DFT results

formula	system	functional	remark	result
clean GaN(10-10)	surface Ga atom (bonded to 4 N, and to Al of the adsorbate; 1.1 Å below the adsorbate-free surface's top heavy atom) beside reacted AlMe3 (split into CH3Al (on Ga and N) and 2 × CH3 (on Ga)), surface coverage 1.01 nm⁻²	PBEsol ΔSCF on r²SCAN+rVV10 geometries	its lab check passed, but had no case like this; other products may be lower	Ga 2p3/2 relative binding energy (substrate line set to zero) 0.20 eV
clean In$_{0.5}$Ga$_{0.5}$As(110)	surface Ga atom (bonded to 3 As, and to O of the adsorbate; 2.6 Å below the adsorbate-free surface's top heavy atom) beside intact adsorbed O2, surface coverage 0.69 nm⁻²	HSE06 ΔSCF on r²SCAN+rVV10 geometries	its lab check passed, but had no case like this; the alloy is an ordered stand-in; a bond of the surface opens	Ga 2p3/2 relative binding energy (substrate line set to zero) 0.13 eV
clean (010) surface of β-Ga$_{2}$O$_{3}$	surface Ga atom (bonded to 4 O; 0.1 Å below the adsorbate-free surface's top heavy atom; one of 2 alike) beside reacted SiHMe3 (split into C3H9Si (on O) and H (on Ga)), surface coverage 0.73 nm⁻²	r²SCAN ΔSCF on r²SCAN+rVV10 geometries	its lab check passed, but had no case like this; the surface is metastable, as it has a lower form; other products may be lower	Ga 2p3/2 relative binding energy (substrate line set to zero) 0.07 eV; Ga 2p3/2 CLS in the initial-state approximation, relative to the substrate peak 0.02 eV; Ga 2p3/2 XPS shift due to final-state effects, measured from the substrate's own peak 0.05 eV